{"formula": "hydroxylated α-Al2O3(1-102), with 4.1 terminal OH and 4.1 bridging OH per nm²", "case": "loss peak (mostly the bend of OH bonded to three Al) in the infrared difference spectrum (after less before, reacting groups only, field normal to the surface, 20 cm-1 line width) of the step O-H* + HfCl4 → O-HfCl3* + HCl, 1.2 nm² cell", "xc": "r2SCAN+rVV10", "remark": "not checked against measurements; the product may have lower forms", "IR intensity loss per cell (equivalent single line of the same peak height) [km/mol]": 42}
{"formula": "Rh(111) with no preadsorbed species", "case": "loss peak (mostly the C-H stretch of CH3 bonded to two Rh; the higher in wavenumber of 2 such) in the infrared difference spectrum (after less before, reacting groups only, field normal to the surface, 20 cm-1 line width) of the step Me* + H* → CH4 (earlier: CH4 dissociates at a bond to H), cell covering 1.0 square nanometres", "xc": "r2SCAN+rVV10", "remark": "not checked against measurements; the product may have lower forms", "IR intensity loss per cell (equivalent single line of the same peak height) [km/mol]": 1.2}
{"formula": "α-cristobalite SiO₂(101) surface with 4.9 single silanol groups per nm²", "case": "loss peak (mostly the O-H stretch of weakly hydrogen-bonded OH bonded to Si; the higher in wavenumber of 2 such) in the infrared difference spectrum (after less before, reacting groups only, field normal to the surface, 20 cm-1 line width) of the step O-H* + Si(nPr)Cl3 → O-Si(nPr)Cl2* + HCl, cell covering 1.6 square nanometres", "xc": "r2SCAN+rVV10", "remark": "not checked against measurements; the product may have lower forms", "IR intensity loss per cell (equivalent single line of the same peak height) [km/mol]": 6.0}
{"formula": "H-terminated Si(110) (apart from the reaction site)", "case": "loss peak (mostly the symmetric C-H stretch of CH3 bonded to Ge) in the infrared difference spectrum (after less before, reacting groups only, field normal to the surface, 20 cm-1 line width) of the step CH3* + H* → CH4(g) (at two bonded surface atoms (Ge-CH3 and Ge-H)), cell covering 1.3 square nanometres", "xc": "r2SCAN+rVV10", "remark": "not checked against measurements; the product may have lower forms", "IR intensity loss per cell (equivalent single line of the same peak height) [km/mol]": 3.6}